We ran r²SCAN (our DFT code, on VASP's structure) on B_Si at the a-Ti0.50Si0.50/Si contact (sample 7, plane 1, site 3, neighbours: 4 Ti, 2 Si) and found that its segregation energy ΔE_seg vs. bulk is -0.19 eV and its electron SBH shift is 0.09 eV.

When the P-doped a-Ti0.33(Si,Ge)0.67/Si0.5Ge0.5 junction (dopant in place of Ge at film site 7, adjacent to 4 Ti and 2 Ge, sample 1) is calculated with HSE06 + spin-orbit coupling, the segregation energy ΔE_seg vs. bulk is -1.56 eV and the electron SBH shift is -0.059 eV.

We ran HSE06 + spin-orbit coupling on the As_Si defect at film site 3 of Si/a-Ti0.50Si0.50 interface sample 7 (coordination environment: 7 Ti, 1 Si) and found that its segregation energy ΔE_seg vs. bulk is -1.04 eV and its electron SBH shift is -0.008 eV.